Calculated properties

When a free-standing (001) slab of monoclinic (P21/c) ZrO2 with 6 cation layers (1 Sn (on Zr) per 54 Å² 2×1 cell, clean faces, dopants in the first cation layer) is calculated with one-shot HSE06 on r2SCAN+rVV10 orbitals and geometries (remark: the same calculation in r2SCAN+rVV10 missed its lab check), the segregation energy from the film's middle (negative if favorable) is -0.118 eV per Sn.